{"compound": "C2 Ga1 Mn4 Zn1 (11-20)", "space_group": "No. 187", "system": "4.3 Å thick layer", "method": "GGA-PBEsol", "net magnetic moment [μB/atom]": 1.09}
{"compound": "LaSm3N4", "space_group": "Pm-3m", "method": "HISS", "net magnetic moment [μB/atom]": 1.88}